Calculated properties

compound; symmetry; functional; elastic constant C33 [GPa]; elastic constant C44 [GPa]; Poisson's ratio (Hill average); longitudinal speed of sound in a polycrystal [km/s]; transverse speed of sound in a polycrystal [km/s]; elastic Debye temperature [K]
K2TeI4; I4/mmm; PBEsol; 14.46; 3.09; 0.283; 2.005; 1.103; 104.5
tetragonal Sc5Sb4S; I4/mmm; PBEsol; 182.0; 27.65; 0.267; 4.932; 2.780; 323.6
Ti4AuZnC2; P-6m2; PBEsol; 267.5; 59.14; 0.289; 5.824; 3.171; 443.0
tetragonal CaIr2SiGe; P4/nmm; PBEsol; 219.5; 45.91; 0.367; 4.663; 2.136; 278.4